According to r²SCAN, a (301) slab of ThAl₁₂ (I4/mmm, #139) has a γ_surf of 1.06 J/m2.
At the HSE06+D3 level, WTe7S16 (R-3m) shows a volume of 22.9 A^3/atom.
At the r²SCAN+rVV10 level, CsSnS3 (P-1) shows a bulk modulus of 19 GPa.
According to r²SCAN, Sr2Zn2As3 (C2/m) has a heat of formation of -0.95 eV per atom.
According to r²SCAN+rVV10, In2AsSe (P4/mmm) has a volumetric mass density of 6.81 g/cm^3, a decomposition energy ΔEd (compound minus competing phases) of 80 meV/atom, a cohesive energy Ec of 3.19 eV per atom and a N(EF) of 0.21 per eV per atom.
According to the study of a defect (r²SCAN, against HSE06's band edges), a scandium substitutional on nickel (ScNi) in Mg₆NiO₈ (Fm-3m, #225) has a defect formation energy at mid-gap under the most favorable growth conditions of 2.54 eV and a defect formation energy at mid-gap on the lowest-energy site under the most favorable growth conditions of 2.54 eV.
According to a search for surface states (r²SCAN), BaCd₂O₃ (Pmmn, #59) has a calculated extension of empty surface states into the gap from the conduction band edge of 0.00 eV, a calculated energy by which filled surface states extend into the bandgap of 0.00 eV and a calculated energy range of the band gap covered by surface states of 0.00 eV.
At the r²SCAN level, Li2SrSiO4 (P3121) shows a volume of 11.3 A^3/atom.
At the DD-r²SCANH with spin-orbit coupling level, SrPb3O4 (P-62c) shows a smallest vertical gap relative to the band gap Eg, both from DD-r2SCANH of 0.00 eV.
According to r²SCAN+rVV10, a (1-11) slab of ordered GaSe₀.₅S₂.₅ (P1, #1) has a γ_surf of 0.27 J/m2.
According to HSEsol, Cu₈In₇GaSe₈S₈ (C2, #5) has a magnetic moment of 0.00 μ_B/atom.
At the r²SCAN, without spin-orbit coupling, over all directions level, YAs₁₅O₂₄ (Pm, #6) shows a conduction-band effective mass of 1.45 m0.
At the r²SCAN+rVV10 level, a (001) slab of RbAlSi₃O₈ (P-1, #2) shows a depth of the valence band maximum below the vacuum level in semilocal DFT of 7.12 eV and a semilocal EA of 1.55 eV.
According to PBEsol, a (012) slab of Ba₂PdGe₃ (Fmmm, #69) has a WF of 3.19 eV.
According to r²SCAN, the (301) surface of Pr3Si2 (P4/mbm) has a WF of 3.01 eV.
According to r²SCAN+rVV10, a (211) slab of A15 Ta₃Sb has a WF of 3.91 eV.